Computed values

| Compound | Symmetry | System | Theory | Result |
|---|---|---|---|---|
| GaNiPdY₂ | No. 44 | on the lattice of Y2NiPdSi | DFT-r2SCAN | calculated energy gap 0.00 eV |
| Al₄As₃Sb | No. 24 | - | DFT-PBEsol | harmonic average of the effective mass of holes over crystal directions 0.215 mₑ; Voigt–Reuss–Hill shear modulus 36.03 GPa; isotropic Young's modulus in the Voigt–Reuss–Hill (VRH) scheme 91.56 GPa; largest normal-mode wavenumber at the simulation cell's Brillouin-zone center 371.4 cm^-1; median ħω of optical transitions 3.976 eV; total-energy difference E − E(ordered P4̄m2) -3.668 meV/atom |